Calculations on Ti5Co4Pt (P4/mmm) with BLYP (remark: doubtful: it includes the strain energy of another functional's geometry) yield an enthalpy of formation of -0.49 eV per atom.
Calculations on Ga2Al3BAs6 (Cm) with PET-OMAD-S (machine-learned potential) yield a K0 of 72 GPa.
With MS-PBEl, we obtain for Fe2InGa3Se8 (C2) (spins ferromagnetic) a largest local spin magnetic moment μ_spin of 3.329 μ_B.
Calculations on CsGeH (P21/m) with DFT-PBEsol (remark: doubtful) yield a mean first-shell distance at the Ge site of 1.618 angstrom.
With hybrid DFT (HSE06), we obtain for SnSiO3 (R3m) a directional harmonic mean hole mass ⟨1/mh*⟩⁻¹ of 0.451 m0.
When Kr (solid, Fm-3m) is measured, the band gap is 11.61 eV. With HSE06+D3, we obtain for krypton (Kr) (Im-3m) a calculated direct gap Eg,dir of 8.641 eV and an energy relative to fcc of 3.49 meV atom⁻¹.
Calculations on Hg2Zn2S3Te (Cm) with hybrid DFT (HSE06) yield a calculated direct gap Eg,dir of 0.989 eV and a median of the energy distribution of optical transitions of 5.404 eV.
With PET-OMat-S (machine-learned potential), we obtain for HfAgZn2 (Fm-3m) a K0 of 105 GPa.
With DFT (LDA), we obtain for Ba2MgS2Br2 (I4/mmm) (+2.4% equibiaxial strain in (001)) a calculated direct gap Eg,dir of 2.785 eV.
With hybrid DFT (HSE06), we obtain for triiron boride (Fe3B) (Pnma) (-1% equibiaxial strain in (010)) a mean density of states in a window of roughly ±0.4 eV centred on EF of 0.237 states/eV per atom, a spin polarisation near the Fermi level of -21.94 % and a largest local spin magnetic moment μ_spin of 2.900 μ_B.
Calculations on silicon diselenide (SiSe2) (C2) with hybrid DFT (HSE06) yield a calculated direct gap Eg,dir of 3.283 eV.
With MACE-MPA-0 (machine-learned potential), we obtain for GaBiS4 (Cmmm) an enthalpy of formation of 0.00 eV per atom.
Calculations on omega-phase titanium (under uniaxial strain of +0.5% in the [0001] direction) with optB88-vdW yield an avg. Fermi velocity vF of 2.225 10⁵ m/s.
Calculations on YbRuSe3 (Pnma) with SevenNet-0 (machine-learned potential) (remark: doubtful: it relaxed to a cell whose proportions differ from the given one's by over 8%) yield an enthalpy of formation of -0.89 eV per atom.
With r²SCAN+D3(BJ), we obtain for NbMo3Se6Te2 (P3m1) (at 2 GPa) an a-axis lattice constant of 3.370 angstrom, a c lattice constant of 25.74 angstrom, a mass density of 7.279 g/cm3, an average nearest-neighbor distance of 2.569 angstrom, a shortest center-to-vertex distance in the Nb coordination polyhedron of 2.553 angstrom and a maximum distance from Nb to its first-shell neighbors of 2.759 angstrom.
Calculations on Co2PtNi3 (P3m1) (-3.6% equibiaxial strain in (0001)) with AM05 yield a mean density of states in a window of roughly ±0.2 eV centred on EF of 1.150 states/eV per atom, a spin polarisation near the Fermi level of -69.14 % and a largest local spin magnetic moment μ_spin of 1.697 μ_B.
Calculations on Pb2SeS (P4/mmm) (+0.75% equibiaxial strain in (001)) with DFT (LDA) yield a V/N of 26.6 Å³ per atom.
With hybrid DFT (HSE06), we obtain for Hf3TiBi2As2 (P-3m1) (P-3m1-type order, 50% pairs of dissimilar atoms) (remark: doubtful: it includes the strain energy of another functional's geometry) an enthalpy of formation of -0.74 eV per atom.
With SCAN+rVV10, we obtain for InAl3P3As (P3m1) a V/N of 22.1 Å³ per atom.
Calculations on CaCd (Fd-3m) with TPSS (remark: doubtful: it includes the strain energy of another functional's geometry) yield a ΔE (vs. Pnma phase) of 74.16 meV atom⁻¹.
Calculations on TaVSi2As2 (P4mm) (+2.4% equibiaxial strain in (110)) with DFT (LDA) yield a V/N of 15.2 Å³ per atom.
Calculations on Si8C2SnGe5 (Fmm2) with WC yield a mean density of states in a window of roughly ±0.4 eV centred on EF of 0.137 states/eV per atom.
Calculations on NaInCr2O8 (C2/m) with hybrid DFT (HSE06) yield a calculated direct gap Eg,dir of 3.970 eV.
With HLE17, we obtain for Cr3C2 (Cmcm) (+2.4% uniaxial strain along [010], other dimensions held) a mean density of states in a window of roughly ±0.2 eV centred on EF of 0.873 states/eV per atom.